Calculated properties

r²SCAN predicts that AgZnInSe3 (Cm) (keeping the AgCdInSe3 lattice) has a mean distance to the nearest neighbour of 2.561 Å and a mean distance from the Zn site to its 4 nearest neighbours of 2.536 Å.

r²SCAN predicts that CdSiN2 (R-3m) (keeping the CdCN2 lattice) has a mean distance to the nearest neighbour of 1.726 Å and a mean distance from the Si site to its 2 nearest neighbours of 1.557 Å.

r²SCAN predicts that RbCdBiF6 (P312) (keeping the RbHgBiF6 lattice) has a mean distance to the nearest neighbour of 2.331 Å and a mean distance from the Cd site to its 6 nearest neighbours of 2.259 Å.

r²SCAN gives C40 WSi2 ([1-100] axis strained by +1%, remaining dimensions unchanged) a mean distance to the nearest neighbour of 2.565 Å, a shortest distance from Si to its first shell of neighbours of 2.558 Å and a longest distance from Si to its first shell of neighbours of 2.697 Å.

r²SCAN predicts that TiCu2Al (Fm-3m) (+1.6% biaxial strain in the (001) plane, other dimensions held) has a mean distance to the nearest neighbour of 2.617 Å, a shortest distance from Ti to its first shell of neighbours of 2.617 Å and a longest distance from Ti to its first shell of neighbours of 2.617 Å.

r²SCAN predicts that BaSrPt (I4mm) (keeping the BaSrCu lattice) has a mean distance to the nearest neighbour of 3.261 Å and a mean distance from the Pt site to its 8 nearest neighbours of 3.274 Å.

r²SCAN gives ScRh3B2 (P6/mmm) (+3% shear, axes [0001] and [1-100]) a mean distance to the nearest neighbour of 2.292 Å, a shortest distance from Rh to its first shell of neighbours of 2.136 Å and a longest distance from Rh to its first shell of neighbours of 2.201 Å.

r²SCAN gives GaAlP2 (P-4m2) (-2.4% biaxial strain in the (110) plane, other dimensions held) a mean distance to the nearest neighbour of 2.326 Å, a shortest distance from Ga to its first shell of neighbours of 2.324 Å and a longest distance from Ga to its first shell of neighbours of 2.328 Å.

r²SCAN gives Ruddlesden–Popper Sr3Ti2O7 (I4/mmm) (+1.5% shear strain between [100] and [001]) a mean distance to the nearest neighbour of 2.107 Å, a shortest distance from O to its first shell of neighbours of 1.943 Å and a longest distance from O to its first shell of neighbours of 1.985 Å.

r²SCAN gives Y2S (P4/nmm) (on the lattice of Sc2S) a mean distance to the nearest neighbour of 2.613 Å and a mean distance from the Y site to its first shell of neighbours of 2.612 Å.

HSE gives CaPtWO6 (P312) (keeping the SrPtWO6 lattice) a mean distance to the nearest neighbour of 2.002 Å and a mean distance from the Ca site to its 6 nearest neighbours of 2.510 Å.

r²SCAN gives Al2BNP2 (Cm) (keeping the Ga2BNP2 lattice) a mean distance to the nearest neighbour of 1.861 Å and a mean distance from the Al site to its first shell of neighbours of 1.969 Å.

r²SCAN gives ScPdAg (Cmcm) (keeping the ScPdZn lattice) a mean distance to the nearest neighbour of 2.676 Å and a mean distance from the Ag site to its 12 nearest neighbours of 2.891 Å.

r²SCAN predicts that Sn2GeSi9 (P3m1) (+2.4% uniaxial strain along [0001], other dimensions held) has a mean distance to the nearest neighbour of 2.436 Å, a shortest distance from Sn to its first shell of neighbours of 2.526 Å and a longest distance from Sn to its first shell of neighbours of 2.653 Å.

r²SCAN predicts that Y3AgGa2 (P4/mmm) (keeping the Sc3AgGa2 lattice) has a mean distance to the nearest neighbour of 2.901 Å and a mean distance from the Y site to its first shell of neighbours of 3.071 Å.

r2SCAN+rVV10 gives HfTe2 (P63mc) (on the lattice of TiTe2) a mean distance to the nearest neighbour of 2.838 Å and a mean distance from the Hf site to its 6 nearest neighbours of 2.839 Å.

r²SCAN gives ordered HgS0.5Se0.5 (R3m) (keeping the Cd2SSe lattice) a mean distance to the nearest neighbour of 2.571 Å and a mean distance from the Hg site to its 4 nearest neighbours of 2.602 Å.

r²SCAN gives AuBr (I4_1/amd) (remark: doubtful) a mean distance to the nearest neighbour of 2.424 Å and a mean distance from the Br site to its 2 nearest neighbours of 2.424 Å.

r²SCAN predicts that TiTaInC (P-6m2) (keeping the TiVInC lattice) has a mean distance to the nearest neighbour of 2.305 Å and a mean distance from the Ta site to its 3 nearest neighbours of 2.164 Å.

r²SCAN predicts that YC6 (R-3m) (on the lattice of CaC6) has a mean distance to the nearest neighbour of 1.616 Å and a mean distance from the Y site to its 12 nearest neighbours of 2.656 Å.

r²SCAN predicts that rhombohedral BiAlO3 (+4.5% shear, axes [1-100] and [11-20]) has a mean distance to the nearest neighbour of 1.950 Å, a shortest distance from O to its first shell of neighbours of 1.858 Å and a longest distance from O to its first shell of neighbours of 2.022 Å.

r²SCAN predicts that Zr2Ni2Ga (Cmmm) (keeping the Ti2Ni2Ga lattice) has a mean distance to the nearest neighbour of 2.449 Å and a mean distance from the Zr site to its 13 nearest neighbours of 2.766 Å.

r²SCAN gives CdRhF6 (R-3) (keeping the HgRhF6 lattice) a mean distance to the nearest neighbour of 1.958 Å and a mean distance from the Cd site to its 6 nearest neighbours of 2.235 Å.

r²SCAN predicts that α-Si3N4 (P31c) (+4.5% biaxial strain in (11-20), no Poisson relaxation) has a mean distance to the nearest neighbour of 1.770 Å, a shortest distance from N to its first shell of neighbours of 1.756 Å and a longest distance from N to its first shell of neighbours of 1.811 Å.

r²SCAN gives HfCuGa (P-6m2) (on the lattice of HfAuGa) a mean distance to the nearest neighbour of 2.687 Å and a mean distance from the Cu site to its 3 nearest neighbours of 2.564 Å.

r²SCAN predicts that Ba2Ta2O7 (Imma) (+2.4% shear, axes [001] and [010]) has a mean distance to the nearest neighbour of 2.079 Å, a shortest distance from Ta to its first shell of neighbours of 1.931 Å and a longest distance from Ta to its first shell of neighbours of 2.045 Å.

r2SCAN+rVV10 predicts that Tl2O (P-3m1) (keeping the Cs2O lattice) has a mean distance to the nearest neighbour of 2.711 Å and a mean distance from the Tl site to its 3 nearest neighbours of 2.711 Å.

GGA-PBEsol predicts that ZnTl2 (I4/mcm) (keeping the ZnIn2 lattice) has a mean distance to the nearest neighbour of 2.867 Å and a mean distance from the Tl site to its 15 nearest neighbours of 3.333 Å.

HSE predicts that Ag2Ga2SeSTe2 (C2) (+1% biaxial strain in the (001) plane, other dimensions held) has a mean distance to the nearest neighbour of 2.497 Å, a shortest distance from Se to its first shell of neighbours of 2.451 Å and a longest distance from Se to its first shell of neighbours of 2.789 Å.

GGA-PBEsol predicts that LiAgO2 (Pmna) (keeping the PdAgO2 lattice) has a mean distance to the nearest neighbour of 2.047 Å and a mean distance from the Li site to its 4 nearest neighbours of 2.116 Å.

HSE06+D3 gives CuCN (R3m) (keeping the AgCN lattice) a mean distance to the nearest neighbour of 1.452 Å and a mean distance from the Cu site to its 2 nearest neighbours of 2.032 Å.

r2SCAN+D3(BJ) gives VS2IBr (P-1) (keeping the NbS2IBr lattice) a mean distance to the nearest neighbour of 2.400 Å and a mean distance from the V site to its 9 nearest neighbours of 2.618 Å.